Simulation summary

1. the reaction CH3CH2CH2* → CH3CHCH2* + H* on Al-terminated Ni2Al3(10-11): harmonic transition-state theory on optB88-vdW//rev-vdW-DF2 (remark: the same calculation in rev-vdW-DF2 missed its lab check on barriers) log10 of the forward rate constant in s⁻¹ at 200 °C 3.2, log10 of the forward rate constant in s⁻¹ at 300 °C 4.9, log10 of the forward rate constant in s⁻¹ at 400 °C 6.2, log10 of the reverse rate constant in s⁻¹ at 300 °C, per site at unit coverages 2.1
2. the reaction Rh(hfac)(CO)2* → Rh(hfac)(CO)* + CO* on Rh(211) precovered with 5.6 CO per nm², 1.78 nm² cell, hfac: hexafluoroacetylacetonate: harmonic transition-state theory on optB88-vdW//rev-vdW-DF2 (remark: the same calculation in rev-vdW-DF2 missed its lab check on clean surfaces' barriers; may be too fast, as any rise to the separated fragments isn't counted) log10 of the forward rate constant in s⁻¹ at 200 °C 9.6, log10 of the forward rate constant in s⁻¹ at 300 °C 10.2, log10 of the forward rate constant in s⁻¹ at 400 °C 10.6, log10 γ (reaction probability per gas-phase collision with the surface, no blocking by the layer, 300 °C) 0.0
3. reaction Mo(CH3NCH2)* → Mo* + CH3NCH2* on Mo/Si-terminated tetragonal MoSi2(110): harmonic transition-state theory on r2SCAN+rVV10//rev-vdW-DF2 (remark: the same calculation in rev-vdW-DF2 missed its lab check on barriers; the saddle has no imaginary mode on a rigid slab) log10 of the forward rate constant in s⁻¹ at 200 °C 4.1, log10 of the forward rate constant in s⁻¹ at 300 °C 5.5, log10 of the forward rate constant in s⁻¹ at 400 °C 6.4, log10 of the reverse rate constant in s⁻¹ at 300 °C, per site at unit coverages 5.5
4. surface reaction CH₂CHCH* → CHCHCH* + H* over θ-CuAl₂(101) (Al/Cu termination): harmonic transition-state theory on optB88-vdW//rev-vdW-DF2 (remark: the same calculation in rev-vdW-DF2 missed its lab check on barriers; the surface itself rearranges) log10 of the forward rate constant in s⁻¹ at 200 °C 1.3, log10 of the forward rate constant in s⁻¹ at 300 °C 3.3, log10 of the forward rate constant in s⁻¹ at 400 °C 4.8, log10 of the reverse rate constant in s⁻¹ at 300 °C, per site at unit coverages 4.8